Calculated properties

orthorhombic Mn₃Fe₆SiGe₂ (space group Immm) by DFT-PBEsol -> energy of mixing from MnFe2Si and MnFe2Ge in the Fm-3m structure 0.063 meV/atom, Poisson's ratio (Hill average) 0.367, longitudinal speed of sound in a polycrystal 6.370 km/s, transverse speed of sound in a polycrystal 2.923 km/s, elastic Debye temperature 442.6 K